Ti2MoB2 (P4/mbm) by r2SCAN -> density of states N(E) averaged over approximately EF ± 0.2 eV 0.465 states/eV per atom
tetragonal CoCu₈ (I4/mmm) by HISS -> density of states N(E) averaged over approximately EF ± 0.2 eV 0.226 states/eV per atom, spin polarisation of the electronic states near the Fermi level -3.53 %, maximum local spin moment 1.974 μ_B
α-TiAu by N12 -> density of states N(E) averaged over approximately EF ± 0.2 eV 0.556 states/eV per atom, ⟨vF⟩ 4.010 10⁵ m/s
trigonal In₃NSb₂ (P3m1) by r2SCAN+SOC -> density of states N(E) averaged over approximately EF ± 0.2 eV 0.192 states/eV per atom
tetragonal FeP (iron monophosphide) (I4₁md) by HSEsol -> density of states N(E) averaged over approximately EF ± 0.2 eV 0.244 states/eV per atom, spin polarisation of the electronic states near the Fermi level -11.80 %, maximum local spin moment 1.857 μ_B [experiment: FeP (MnP type, Pnma): ordered moment 0.41 μB (for Fe, double helix)]
tetragonal V₂Ir₃Al (P4/mmm) by optB88-vdW -> density of states N(E) averaged over approximately EF ± 0.2 eV 0.779 states/eV per atom
tetragonal CaAg₂Ge₂ (I4/mmm), +2% uniaxial strain along [110], other dimensions held by LDA -> density of states N(E) averaged over approximately EF ± 0.2 eV 0.304 states/eV per atom
orthorhombic SrCaMg₄Si₂Sn₂ (Amm2) by r2SCAN -> density of states N(E) averaged over approximately EF ± 0.2 eV 0.281 states/eV per atom
orthorhombic MoWGe₄ (Cmmm), at 6 GPa by WC -> density of states N(E) averaged over approximately EF ± 0.2 eV 0.249 states/eV per atom
tetragonal VAuGa₂ (P4/mmm) by PBEsol -> density of states N(E) averaged over approximately EF ± 0.2 eV 0.427 states/eV per atom, ⟨vF⟩ 3.923 10⁵ m/s, single-crystal elastic constant C11 282.9 GPa, single-crystal elastic constant C12 58.43 GPa, single-crystal elastic constant C13 108.2 GPa, single-crystal elastic constant C33 191.0 GPa
orthorhombic RuAl₇ (Pmmm) by r2SCAN+SOC -> density of states N(E) averaged over approximately EF ± 0.2 eV 0.380 states/eV per atom
orthorhombic TiMo₃B₄ (Pmm2) by optB86b-vdW -> density of states N(E) averaged over approximately EF ± 0.2 eV 0.386 states/eV per atom
cubic IrNiCuAl (F4̄3m) by HSE06 -> density of states N(E) averaged over approximately EF ± 0.2 eV 0.313 states/eV per atom, ⟨vF⟩ 6.439 10⁵ m/s
orthorhombic ZrRhNiCu (Pmmm), +3% uniaxial strain along [001] by HSE06 -> density of states N(E) averaged over approximately EF ± 0.2 eV 0.159 states/eV per atom, ⟨vF⟩ 4.887 10⁵ m/s, strain-induced change in total energy 6.872 meV atom⁻¹, applied uniaxial stress (σ > 0 for tension) 5.012 GPa
Ta4WN5 (P-6m2) by vdW-DF-cx -> density of states N(E) averaged over approximately EF ± 0.2 eV 0.245 states/eV per atom
LaTa2Ge2 (I4/mmm) by LDA -> density of states N(E) averaged over approximately EF ± 0.2 eV 0.330 states/eV per atom
triclinic InSeH (P1̄), on the lattice of AuSeH by LDA (remark: doubtful: it relaxed to a cell whose proportions differ from the given one's by over 8%) -> density of states N(E) averaged over approximately EF ± 0.2 eV 0.349 states/eV per atom
tetragonal La₂InTe (P4/mmm) by TM -> density of states N(E) averaged over approximately EF ± 0.2 eV 0.779 states/eV per atom, ⟨vF⟩ 3.478 10⁵ m/s
cubic RhNiP (F4̄3m) by r2SCAN -> density of states N(E) averaged over approximately EF ± 0.2 eV 0.515 states/eV per atom, ⟨vF⟩ 4.596 10⁵ m/s, shear modulus (VRH average) 67.01 GPa, Hill Young's modulus EH 182.6 GPa, single-crystal elastic constant C11 317.9 GPa, single-crystal elastic constant C12 172.6 GPa
Sc2CSe (P63/mmc), on the lattice of Y2CSe by LDA -> density of states N(E) averaged over approximately EF ± 0.2 eV 0.094 states/eV per atom
tetragonal MgScPt (I4mm), on the lattice of MgScNi by HSE06 -> density of states N(E) averaged over approximately EF ± 0.2 eV 0.436 states/eV per atom, ⟨vF⟩ 6.481 10⁵ m/s
trigonal Nb₂C (niobium subcarbide) (P3̄m1) by HSE06 -> density of states N(E) averaged over approximately EF ± 0.2 eV 0.233 states/eV per atom, ⟨vF⟩ 4.310 10⁵ m/s
B2 cobalt monosilicide, -2.25% biaxial strain in the (001) plane, other dimensions held by MVS -> density of states N(E) averaged over approximately EF ± 0.2 eV 0.624 states/eV per atom, ⟨vF⟩ 2.611 10⁵ m/s, spin polarisation of the electronic states near the Fermi level -64.69 %, maximum local spin moment 0.714 μ_B
orthorhombic HfNb₂Mo₃ (Amm2) by r2SCAN -> density of states N(E) averaged over approximately EF ± 0.2 eV 0.860 states/eV per atom, unscreened plasma energy averaged over polarisation directions 6.499 eV, ρ0λ averaged over transport directions 7.194 10⁻¹⁶ Ω m²